First-principles data

According to harmonic transition-state theory on optB88-vdW//rev-vdW-DF2, the reaction Ir(MeCp)(cod)* → Ir(cyclo[C(CH2)CHCHCHCH])(cod)* + H* on Ir(111) precovered with 3.7 NH per nm² (1.61 nm² cell, cod: 1,5-cyclooctadiene) (remark: the same calculation in rev-vdW-DF2 missed its lab check on clean surfaces' barriers; the layer has a lower arrangement that the search missed; the search may have missed a lower arrangement of the layer; may be too fast, as any rise to the separated fragments isn't counted) has a 200 °C forward rate constant, log10(k/s⁻¹) of 0.0, a 300 °C forward rate constant, log10(k/s⁻¹) of 2.1 and a 400 °C forward rate constant, log10(k/s⁻¹) of 3.7. At the harmonic transition-state theory on r2SCAN+rVV10//rev-vdW-DF2 level, the elementary step cyclo[CH(O)CHCH2CH2CHCH]* → 1,3-CHD* + O* over Rh(100) (chd: 1,3-cyclohexadiene) (remark: the same calculation in rev-vdW-DF2 missed its lab check on barriers) shows a 200 °C forward rate constant, log10(k/s⁻¹) of 3.7, a 300 °C forward rate constant, log10(k/s⁻¹) of 5.4, a 400 °C forward rate constant, log10(k/s⁻¹) of 6.6 and a log10(k_rev/s⁻¹) at 300 °C, per site at unit coverages of -2.4. At the harmonic transition-state theory on rev-vdW-DF2 level, the reaction Ru(C6H6)(tmm)* → Ru(C6H6)* + tmm* on Ru(0001) precovered with 7.5 NH per nm² (1.59 nm² cell, tmm: trimethylenemethane) (remark: this method missed its lab check on clean surfaces' barriers; the layer has a lower arrangement that the search missed; the barrier may be too high, as the path starts above the reactants' lowest state; may be too fast, as any rise to the separated fragments isn't counted) shows a 200 °C forward rate constant, log10(k/s⁻¹) of -9.6, a 300 °C forward rate constant, log10(k/s⁻¹) of -5.9, a 400 °C forward rate constant, log10(k/s⁻¹) of -3.2 and a log10 of the reactive sticking coefficient at 300 °C, neglecting site blocking by the layer of -15.0.